DFT results

Task: estimate the ωB97X-D3(BJ) result for the gas-phase ligand-exchange reaction MoO<sub>2</sub>I<sub>2</sub> + AlH(CH<sub>3</sub>)<sub>2</sub> → MoH(O)<sub>2</sub>I + Al(CH<sub>3</sub>)<sub>2</sub>I.
Answer: S(products) − S(reactants) at 298 K and 1 bar 11.1 J/(mol K) and zero-point vibrational energy contribution to the heat of reaction 3.0 kJ mol⁻¹

Task: estimate the DFT (PBEsol) result for perovskite SrTiO3 ((001) film clamped to the lattice of SrRuO3, space group Cc, pseudocubic axes a ≤ b, single domain at 0 K and fixed strain) (remark: the same calculation in r2SCAN+rVV10 missed its lab check; functionals disagree on how polar it is; seems to include a switch that may be irreversible; the cell is polar, so this may be a frozen ferroelectric's response; its symmetry isn't settled; omits the quantum motion that keeps real SrTiO3 non-polar).
Answer: cross-plane relative permittivity ε<sub>r</sub> from the D–E chord between ±1 MV/cm 237, electric-field-induced polarisation at 1 MV/cm along the stiffer of the two film-normal directions 10.99 μC/cm² and ESD (1 MV/cm, field normal to film, stiffer sense) 4.49 J/cm³